GGA-PBE predicts that the (0001) surface of WMo3 in No. 166 (4.6 Å film) has a work function of 3.90 eV.

GGA-PBE gives the (100) surface of Ir2Co in No. 71 (4.0 Å film) a work function of 4.72 eV.

r²SCAN gives the (001) surface of TaW2 in No. 69 (6.7 Å film) a work function of 4.96 eV.

GGA-PBEsol gives the (11-20) surface of NiAl3 in No. 166 (8.6 Å film) a work function of 3.98 eV.

When Zn (P63/mmc) is measured, the work function is 4.33 eV (relatively uncertain value, photoemission). MS2 predicts that the (10-11) surface of hcp Zn in P63/mmc (8.3 Å film) has a work function of 4.28 eV.

WC gives the (100) surface of Pd2GeSi in No. 31 (5.2 Å film) a work function of 4.54 eV.

BLYP predicts that the (010) surface of Ta2WMoN4 in No. 8 (4.6 Å film) has a work function of 2.97 eV.

r²SCAN gives the (100) surface of Ta5Nb in P2/m (5.7 Å film) a work function of 3.62 eV.